DFT results

1. ZnInAlS4 (I-4, No. 82): HSE06@PBE computed smallest direct gap 3.402 eV
2. Hf4PdGe8 (Pmm2, No. 25), pressure: 5 GPa: DFT (PBEsol) a-axis length 3.751 Å, lattice constant b 3.733 Å, unit-cell parameter c 15.63 Å, crystal density 10.63 g/cm^3, average nearest-neighbor distance ⟨dNN⟩ 2.583 Å, average first-shell bond length around the Hf site 2.936 Å
3. Li2Sr2CTe (Pmn21, No. 31), uniaxial ε_[100] = +1.6%, ε⊥ = 0: DFT (PBEsol) mh* (harmonic average over directions) 0.447 m0, total energy per atom referenced to zero strain 1.050 meV per atom, axial stress under uniaxial loading (tensile positive) 1.218 GPa
4. Zn2SbBr (P3m1, No. 156): PET-OMat-S (machine-learned potential) average volume per atom 30.8 A^3/atom
5. Co2GeSi (Pmn21, No. 31): DFT (PBEsol) average volume per atom 12.0 A^3/atom
6. indium arsenate (InAsO4) (Cmcm, No. 63): SevenNet-0 (machine-learned potential) (remark: without LO-TO splitting) highest Γ-point phonon frequency 834 1/cm
7. Gd2Mn17C3 (R-3m, No. 166): PBE+U average volume per atom 12.1 A^3/atom
8. Pb3ZrHf2O9 (Cmmm, No. 65): PBE+U computed smallest direct gap 2.455 eV
9. TaMnC (I-4m2, No. 119): r2SCAN meta-GGA (remark: not the ground state) magnetic moment 0.83 Bohr magnetons per atom
10. Ga3PAs2 (Cm, No. 8): DFT (PBEsol) a-axis length 20.52 Å, lattice constant b 3.950 Å, unit-cell parameter c 6.838 Å, crystal density 4.955 g/cm^3, average nearest-neighbor distance ⟨dNN⟩ 2.400 Å
11. phenacite-type germanium nitride, uniaxial ε_[0001] = +2.4%, ε⊥ = 0: DFT (PBE) computed energy gap 1.60 eV
12. Ga3Al3P2As4 (P3m1, No. 156): DFT (PBE) mh* (harmonic average over directions) 0.207 m0